First-principles data

Formula, Symmetry, System, Functional, Remark, Result
clean CaO(100) surface, -, "reaction Ca* + HfCl4(g) → [1 Hf in Ca's place, with 2 Cl adsorbed]* + CaCl2(g) at a top Ca atom (originally bonded to 5 O), surface area of 1.37 nm² per cell", ωB97M-V//r2SCAN+rVV10, not checked against measurements, reaction energy of the conversion -2.67 eV
a-Al₂O₃ with 7.2 F atoms/nm², -, "etch step *AlF2 + *O + HF(g) + H2O(g) → *AlF2-F + *O-H + H2O(g), where F is shared with Al (HF splitting its H-F bond over AlF2 and O, with H2O as the proton's relay), Al site with initial bonds d(Al–F) = 1.65 and 1.72 Å, d(Al–O) = 1.79 and 1.82 Å, A_cell = 1.11 nm²", HSE06-D3(BJ)//r2SCAN+rVV10, "not checked against measurements; one patch of a glass that a learned potential made; one site of one small amorphous model; the surface is metastable, as it has a lower form", co-adsorption energy of both molecules before reaction (negative if bound) -2.15 eV
neutral hydrolysis of the B–O bond of the borosilicate glass model cluster B(OH)₂–OSi(OH)₃ in water, -, "associative pathway in pure water, 6 extra explicit H2O", ωB97M-V/C-PCM//B3LYP-D4, this method missed its lab check, Gibbs energy of the product complex relative to the separated reactants (25 °C) 11.9 kJ/mol
aqueous reaction step H₃PO₄ + Y(OH)₂(OHf(OH)₃)(H₂O) → P(O)(OH)₂(OHf(OH)₃) + Y(OH)₃(H₂O), -, "1 mol dm⁻³ in pure water, undissociated forms, no explicit solvent", r2SCAN-D4/SMD//B3LYP-D4, checked against only a few measurements, Gibbs energy of reaction at 25 °C -9.3 kJ/mol
wurtzite AlN, #186, "magnesium substituting for aluminum next to a nitrogen vacancy (MgAl–VN), charge +1, spin 1/2, about Cs symmetry, nucleus: Al with 3 N at 1.82 to 1.83 Å, 3.6 Å from the atom with the most spin", r2SCAN on HSE06 geometries, -, quadrupole coupling eQVzz/h of ²⁷Al 27.0 MHz; net spin on the atom (in its Voronoi cell) 0.093 electrons
"NH₂/NH-terminated β-Si₃N₄(0001) (6.0 NH₂ nm⁻², 6.0 NH nm⁻²)", -, "band of the antisymmetric N-H stretch of weakly hydrogen-bonded NH2 bonded to Si (3 modes per cell) at the reacting site before the step N-H* + Ru(EtCp)(dmpd) → N-Ru(EtCp)* + Hdmpd (dmpd = 2,4-dimethylpentadienyl), in-plane cell area of 1.5 nm²", rev-vdW-DF2, -, mean length of the stretching bonds 1.021 Å
reaction Rh(cod)(Cp)* → Rh(cyclo[CCH2CH2CHCHCH2CH2CH])(Cp)* + H* on Rh(211) precovered with 1.1 (Cp) per nm², -, "1.78 nm² cell, cod: 1,5-cyclooctadiene", harmonic transition-state theory on rev-vdW-DF2, "this method missed its lab check on clean surfaces' barriers; may be too fast, as any rise to the separated fragments isn't counted", "log10 of the reaction probability per collision from the gas (300 °C, if the layer doesn't block it) 0.0"
alpha-quartz GeO₂, #152, "aluminum substituting for germanium next to an oxygen vacancy (AlGe–VO), charge 0, spin 1/2, about C1 symmetry, nucleus: O with 2 Ge at 1.74 to 1.75 Å, 3.32 Å from the atom with the most spin", DD-PBE0 on HSE06 geometries, -, isotropic ¹⁷O hyperfine coupling a -7.25 MHz; axial ¹⁷O hyperfine coupling b (A∥ = a + 2b) -0.93 MHz; quadrupole coupling eQVzz/h of ¹⁷O -7.52 MHz; net spin on the atom (in its Voronoi cell) 0.013 electrons
the aqueous equilibrium [Zr(OH)4(H2O)2] + C4H7NO4 ⇌ [Zr(C4H5NO4)(OH)2(H2O)2] + 2 H2O, -, "ligand, in any protonation state: iminodiacetate", ωB97M-V/SMD//B3LYP-D4 with no outer waters, "not checked against measurements, and ωB97M-V/SMD's mean absolute error on binding constants is 9.3 log units", log10 of the equilibrium constant at 25 °C 15.1; standard Gibbs energy of reaction at 25 °C -86.5 kJ/mol
GaF3(01-12) with one added GaF3 unit, -, "ligand transfer F* + SiCl2(CH3)2 → Cl* + SiFCl(CH3)2, which hands Cl to the added Ga atom (originally bonded to 6 F), 2.01 nm² cell", RPBE//r2SCAN+rVV10, not checked against measurements, "adsorption energy before reaction (negative if bound) 0.30 eV; reaction energy (from the separated reactants to the adsorbed products, before desorption) 0.80 eV; reaction energy (from the separated reactants to the separated products, in the surface's lowest form found) -0.74 eV"
indium at the Σ11 (113)[11̄0] symmetric tilt boundary of body-centered cubic Mo, -, Γ = 1/0.99 atoms/nm², r2SCAN, only its sign was checked against measurements, Rice-Wang change in the work of separation per solute atom (negative if embrittling) (solute at its most stable site on either fracture surface) -1.09 eV; change in the work of separation per area (solute at its most stable site on either fracture surface) -0.18 J/m²
Si, #227, "Ag on Si's site at the Frank partial of interstitial type, Burgers vector 1/3⟨111⟩, line along ⟨110⟩, fault plane (111), core structure: 5/7 ring, with every atom fourfold, one defect per 15.4 Å of line", r2SCAN, -, "distance from Ag to its nearest atom (at the core, charge -1) 2.46 Å; Löwdin charge of Ag (at the core, charge -1) 0.66 e; distance of its best site from the core's centre (charge -1) 2.3 Å; excess Voronoi volume of its best site in the clean core (charge -1) 5.0 %"
WS₂, #194, "2H, relaxed (pure) shear in the (0001)[21̄1̄0] system", rev-vdW-DF2, not checked against measurements, engineering shear strain at the peak stress 7.0 %
the reaction cyclo[CH(CH2CH3)CH2CH2CH2CH2]* → cyclo[C(CH2CH3)CH2CH2CH2CH2]* + H* on Co/Si-terminated CoSi2(110), -, -, optB88-vdW//rev-vdW-DF2, not checked against measurements, reaction energy (each species adsorbed separately) 0.44 eV
Zn2SnO4 (P4122) with Mo on 6.25% of the Sn sites (7.7×10²⁰ cm⁻³), -, "periodic array of neutral dopants, at the undoped r2SCAN lattice, no spin-orbit coupling", r2SCAN, not checked against measurements; other states lie between the host-like edges, theoretical change in the band gap on doping (between the host-like band edges) 0.082 eV
interstitial Ge in Si-rich a-SiN:H (13 at.% H), -, "net charge +1, Fermi energy at midgap, cell average over ground-state sites", r2SCAN, not checked against measurements; the glass is a bond-switching model; an electronic state is unsure, solution energy (against bulk Ge) 2.32 eV; solution energy (against a free Ge atom) -1.55 eV
Mn substitution for Al at the Al-terminated θ-CuAl₂(001) ∥ Ta-terminated WC-type TaN(0001) CSL interface, -, "solute at its lowest-energy site, one per 1.08 nm², with TaN strained 0.1% and -3.7% to fit a 3:15 surface-cell match at 15° rotation", r2SCAN, "an idealized interface, with no sites tried inside the TaN", shortest Mn-Al distance from the solute 2.73 Å; shortest Mn-Cu distance from the solute 2.89 Å; shortest Mn-Ta distance from the solute 2.93 Å; Hirshfeld magnetic moment of the Mn solute 3.57 μB; Voronoi volume of the Mn solute 16.7 Å³
Ti₂AlN, #194, "MAX phase, uniaxial tension along [21̄1̄0], all other stress components relaxed", RPBE, past the first instability in r2SCAN, true tensile stress (at 20% tensile strain) 28.4 GPa; true tensile stress (at 22.5% tensile strain) 29.7 GPa; true tensile stress (at 25% tensile strain) 30.4 GPa; true tensile stress (at 27.5% tensile strain) 29.5 GPa
amorphous In-Ga-Zn oxide (In:Ga:Zn = 5:1:6), -, "O atom (bonded to 2 In and 1 Zn; 3.39 Å from the defect) at two interstitial H from a split H2 (charge 0; as one H on metal and a hydroxyl; the metals nearest to either H are Zn at 1.7 Å, Zn at 1.8 Å, In at 2.7 Å, Zn at 2.7 Å and Zn at 2.7 Å)", r2SCAN, such values missed their lab check; a learned potential made the glass, quadrupole coupling C_Q of ¹⁷O 5.44 MHz; field-gradient asymmetry η 0.35
gas-phase dissociation GaCl2(iPr-amd) → GaCl2 + iPr-amd, -, "iPr-amd: N,N'-diisopropylacetamidinato", PBE0-D3(BJ)//ωB97X-D3(BJ), not checked against measurements, bond dissociation energy at 0 K 4.17 eV
"hydroxylated monoclinic HfO2(001), with 7.6 bridging OH per nm², then modified (OH replaced by F: 0.9 per nm²)", -, "recoil ejection of Hf from the surface, kick along the outward normal to the Hf atom, which has 5 Hf-O and 1 Hf-F bonds to the surface and lies 1.75 Å below the highest atom, 1.06 nm² cell at 0 K, one trajectory after a recoil of 17.22 eV, the departing fragment being the kicked atoms with any ligands that hung on them, less any that have broken away", r2SCAN molecular dynamics, "may be off, as the trajectory didn't conserve energy well", magnetic moment within the departing fragment's atomic spheres (at 135.95 fs) 0.00 μB; magnetic moment within the departing fragment's atomic spheres (at 174.29 fs) 0.00 μB; magnetic moment within the departing fragment's atomic spheres (at 211.62 fs) 0.00 μB; magnetic moment within the departing fragment's atomic spheres (at 248.35 fs) 0.00 μB
wurtzite ZnO co-doped with Na (8.33% of cation sites) and Sc (8.33% of cation sites), -, "stress-free, Zn₄₀Na₄Sc₄O₄₈ SQS supercell, one configuration", PBEsol, not checked against measurements, static permittivity perpendicular to c (at fixed strain) 9.54; static permittivity along c (at fixed strain) 11.22
polar orthorhombic (Pca21) ZrO2 with La on 3.12% of the cation sites and Cl on 1.56% of the anion sites, -, "stress-free, one quasi-random Zr31LaO63Cl cell, uniform polarization reversal through the tetragonal structure", r2SCAN, not checked against measurements, "switching barrier 53.1 meV per formula unit; energy of the reversed state relative to the start, with the dopants left in place 11.1 meV per formula unit; spontaneous polarization (half the charge switched along c) 49.7 μC/cm²"
aqueous-phase H₂SO₅ oxidation of the SiHF₂-SiH₃ cluster model of Si at its Si-Si bond, -, "multi-step oxidation pathway, 3 extra explicit waters, 1 mol L⁻¹ pre-associated etchant", PBE0-D3(BJ)/SMD//B3LYP-D4, this method missed its lab check, "Gibbs energy of the reactant complex relative to the separated reactants (25 °C) 26.6 kJ/mol; Gibbs energy of the intermediate relative to the separated reactants (adduct, 25 °C) 45.3 kJ/mol; Gibbs energy of the second transition state relative to the separated reactants (Si-O forms, Si-Si breaks, O-O breaks and H transfer, 25 °C) 58.6 kJ/mol; Gibbs energy of the product complex relative to the separated reactants (25 °C) -505.5 kJ/mol"